First-principles data

PBEsol run on CoPd, film, in (001) orientation,, film thickness ~9 Å, {311}-oriented with respect to the parent cubic axes finished: lattice constant a = 2.648 Å, lattice constant b = 8.806 Å, mean distance to the nearest neighbour = 2.483 Å, height between the outermost atoms = 7.236 Å
r2SCAN+D3(BJ) run on WMoS3Se (Cm) finished: volume = 18.6 Å³/atom
PET-OMat-S (machine-learned potential) run on AlN (F-43m) finished: shear modulus (Hill average) = 125.8 GPa, Young's modulus (Hill average) = 309.1 GPa, elastic constant C11 = 290.1 GPa, elastic constant C12 = 139.9 GPa, elastic constant C44 = 177.6 GPa, highest zone-centre vibration of the computed cell = 693.2 cm⁻¹; vs measured: AlN (P63mc): shear modulus 130.8 GPa, Young's modulus 340 GPa
LDA run on HfGeO4 (I41/a), (001) surface, 7.8 Å film finished: ionization energy = 7.75 eV
SevenNet-l3i5 (machine-learned potential) run on tantalum carbide (F-43m), (110) face, 8.5 Å slab finished: surface energy = 1.75 J/m2; vs measured: TaC (phase not stated): mean surface energy 1.29 J/m² (1373 K)
EAM (force field) run on W14TaMo (I-42m) finished: shear modulus (Hill average) = 130.2 GPa, Young's modulus (Hill average) = 335.5 GPa, highest zone-centre vibration of the computed cell = 305.9 cm⁻¹, energy of mixing from W7Mo and W7Ta in the P-4m2 structure = -0.214 meV/atom, Poisson's ratio (Hill average) = 0.288
PBE+D3(BJ) run on Mo2Se3Te (P3m1), N substituting for Se (site 3 of 3), under -1.5% of biaxial strain in the (0001) plane, 1 in 12 (remark: doubtful) finished: net spin moment of the cell = 0.106 μB, largest spin moment on one atom = 0.011 μB
rVV10 run on GeGa2Sb2Te7 (P3m1), Pb dopant on a Ga site (site 1 of 2), 1 in every 8 substituted finished: lattice constant a = 4.282 Å, lattice constant c = 23.65 Å, mean distance from the doped site to its 6 nearest neighbours = 3.181 Å, change in volume per atom = 1.723 %